DFT results

BeSO4 [I-4]
functional: BEEF-vdW, with its ensemble's spread
formation energy from the elements: -1.79 eV atom⁻¹
expt.: formation enthalpy -288.05 kcal/mol (α, 298 K)